With PBEsol, we obtain for Ni2Y7Te2 (space group Imm2) a mean atomic volume of 25.4 Å3/atom.